Formula & Space group & Method & Result \\
\hline
triclinic YAu$_{2}$Cl$_{7}$ & P1, no. 1 & hybrid DFT (HSE06) & calculated E$_{g}$ (direct) 1.91 eV \\
AcIr & Pnma & DFT (r2SCAN) & calculated E$_{g}$ 0.00 eV \\
TaNSe & Pmmn & DFT (r2SCAN) & total magnetic moment per atom 0.00 μ_B/atom \\
YPd2In & P63/mmc & DFT (r2SCAN) & volume 20.2 Å³ per atom \\